Simulation summary

Q: What does r2SCAN with a full core hole give for an O atom (neighbours Ga at 1.90 Å (which has 4 O), Ga at 1.92 Å (4 O), Zn at 1.98 Å (4 O), In at 2.39 Å (6 O)) in a-InGaZnO4 (cooling rate 3 K/ps) (quenched, defect-free, sample ID 8, 1 eV broadening applied, energy calibrant: measured ZnO peak) (remark: such values missed their lab check; a learned potential made the glass)?
A: The O K-edge absorption onset at a cross section of 0.25 Mb is 533.14 eV, the center of mass of the O K-edge XAS spectrum between 528 and 548 eV is 538.54 eV, the energy position of peak 1 of 2 in the O K-edge X-ray absorption near-edge structure is 535.0 eV and the position of the 2nd of 2 oxygen K-edge absorption peaks is 538.3 eV.

Q: What does transition-state theory on r2SCAN+rVV10 give for a single Ti adatom on bare CoSi2(111), ending in a Si-Co-Si trilayer (remark: this method missed its lab check on barriers)?
A: The single-path hopping rate in the most favorable direction at 25 °C is 4.4e-17 s⁻¹, the single-path hopping rate in the most favorable direction at 100 °C is 3.3e-11 s⁻¹, the single-path hopping rate in the most favorable direction at 250 °C is 0.00016 s⁻¹ and the single-path hopping rate in the most favorable direction at 400 °C is 0.83 s⁻¹.

Q: What does rev-vdW-DF2 give for Ni(CH2CHCH2)Cp adsorbed on Si-terminated NiSi2(111) precovered with 5.2 H per nm² (1.15 nm² surface supercell) (remark: this method missed its lab check on clean surfaces)?
A: The ΔEf (ref. gaseous Ni(C3H5)(C5H5)) is -1.55 eV and the E_ads − E_ads(clean surface), positive if weaker is 0.17 eV.

Task: estimate the B3LYP-D4/C-PCM result for the first intermediate in the aqueous cleavage of the Ge-N bond of GeF3-NH2 (a cluster model of the oxidised surface of a nitride of Ge) by OH⁻ (3 further explicit waters, etchant at 1 mol/L, associative path; at this point: adduct).
Answer: interatomic distance r(Ge-N) for the bond to the departing group 1.838 Å, new Ge–O bond length 1.803 Å and angle between the newly formed bond and the leaving-group bond 124 °

Task: estimate the r2SCAN+rVV10 result for initially bare tetragonal SrTiO3(001), SrO-ended, after adsorbing 14.9 HCl per nm² (1.21 nm² cell) (remark: a lower structure may exist; a rebuilt layer, which a real surface needn't reach; from a provisional projection).
Answer: average ICOHP of the H-O bonds for added H coordinated to 1 O -8.90 eV and mean H-O bond order (ICOBI) for added H bonded to 1 O 0.71

Task: estimate the RPBE result for N diffusion along the coincidence interface of Ru(0001) with Si-terminated 3C-SiC(111) (matched at 4:3 surface cells, rotated by 30°, SiC strained by 1.4% and 1.4%) (remark: the same calculation in r2SCAN missed its lab check; an idealized interface).
Answer: Em of interstitial N along [2-1-10] 1.69 eV and Em of interstitial N along [01-10] 1.69 eV

Q: What does HSE give for S_Te defect in a free-standing GaTe monolayer (remark: a lower bound, as the guest's own compounds aren't counted; not checked against measurements)?
A: The formation energy E_f of the neutral defect in the Ga-rich limit, relative to alpha-S is -1.35 eV and the formation energy E_f of the neutral defect in the Te-rich limit, relative to alpha-S is -0.42 eV.

Task: estimate the TASK on r2SCAN geometries result for MgZnO2:Ta (space group Pmc2₁) with Ta substituting 6.25% of Mg, [Ta_Mg] = 1.3×10²¹ cm⁻³ (ordered alloy, periodic array of neutral dopants, at the undoped r2SCAN lattice, site symmetry 1, no spin-orbit coupling) (remark: not checked against measurements; another form is close in energy, and other methods may prefer it).
Answer: calculated mean energy of the Ta d level in the gap (above the valence band edge) 2.36 eV, calculated bottom of the Ta d level in the gap (above the valence band edge) 2.21 eV, calculated top of the Ta d level in the gap (above the valence band edge) 2.39 eV, filling of the Ta d level in the gap 100 % and share on Ta of the Ta d level in the gap 32 %

Task: estimate the ωB97M-V/SMD//B3LYP-D4 with no outer waters result for aqueous-phase [VOF(OH)2(H2O)]− (distorted trigonal bipyramidal, doublet).
Answer: V partial atomic charge (IAO) 1.45 e, IAO partial charge on coordinated F -0.68 e, net charge on the oxo O atom from IAO population analysis -0.74 e, mean IAO partial charge on the OH ligands -0.59 e, IAO charge on the water ligand 0.15 e and intrinsic atomic orbital (IAO) charge of the most positive hydrogen 0.432 e

Q: What does LAK on r2SCAN geometries give for an O atom (bonded to 2 Ga and 2 Zn at 1.89 to 2.20 Å) in non-crystalline Ga-Zn oxide of metal composition Ga:Zn = 1:2 (melt-quench model no. 5, without defects) (remark: such values missed their lab check; a learned potential made the glass)?
A: The nuclear quadrupole coupling constant C_Q of ¹⁷O is 1.90 MHz.

Q: What does r2SCAN ΔSCF on HSE06 geometries give for an O atom (bonded to 3 Zr at 2.09 to 2.21 Å; 2.5 Å from the defect's centre; 2.7 Å into the amorphous ZrO2 from the interface) at an O vacancy (charge -2; 4.2 Å into the amorphous ZrO2 from the interface) in a stack of a-ZrO2 on a-Al2O3 (remark: atoms' shifts narrowly missed their lab check; one small model of the interface)?
A: The O 1s BE shift vs. the same atom without the defect is -0.42 eV.

Task: estimate the CCSD(T)//ωB97X-D3(BJ) result for e + WF4Cl2 → Cl + WF4Cl+ + 2e (dissociative ionization, gas phase) (remark: not checked against measurements; some of this molecule's thresholds have a large triples correction).
Answer: thermochemical threshold at 0 K 11.77 eV

Q: What does GGA-PBEsol give for the orthorhombic antipolar polymorph of Hf0.5Zr0.5O2 with Pbca symmetry (on a (101) polar-phase template at -3% epitaxial strain, in its own energetically favored orientation, one Hf16Zr16O64 quasirandom configuration) (remark: not checked against measurements)?
A: The smallest of the three pseudocubic lattice parameters is 4.883 Å, the intermediate pseudo-cubic cell parameter is 5.042 Å and the long-axis lattice parameter of the pseudocubic cell is 5.228 Å.

Task: estimate the r²SCAN result for wurtzite BeO containing 41.7 at.% zinc relative to total cations (stress-free, one Be28Zn20O48 SQS, homogeneous ferroelectric reversal along the path through the layered-hexagonal nonpolar reference) (remark: the same calculation in r2SCAN+rVV10 missed its lab check; real films switch at far lower fields).
Answer: ideal coercive field from the steepest point of the switching energy profile, forward 34.7 MV/cm and ideal coercive field from the steepest point of the switching energy profile, backward 33.4 MV/cm

Task: estimate the r2SCAN+rVV10 on rev-vdW-DF2 geometries result for an ordered monolayer of the phosphonic acid C10H6F17O3P (R-PO(OH)2 → RPO3H* + ½ H2, R = 1H,1H,2H,2H-perfluorodecyl) on bare (110)-oriented NiAl surface (packing density 2.47 molecules/nm², 2 per supercell) (remark: this kind of calculation missed its lab check; such changes were mostly too negative).
Answer: work function shift relative to the uncoated surface -0.34 eV

Q: What does HSE give for Ir replacing Zn (Ir_Zn) in OZn (charge 0, spin 3/2, about C3v symmetry, nucleus: O with 4 Zn at 1.97 to 1.98 Å, 3.31 Å from the atom with the most spin)?
A: The a_iso(¹⁷O) is -1.84 MHz, the ¹⁷O anisotropic HFCC A_aniso (A∥ = A_iso + 2A_aniso) is -0.44 MHz, the ¹⁷O quadrupole coupling constant is 0.17 MHz, the EFG asymmetry parameter η is 0.00, the Voronoi spin population of the atom is 0.010 electrons and the net s-electron spin within the atom's projector augmented-wave sphere is 0.001 electrons.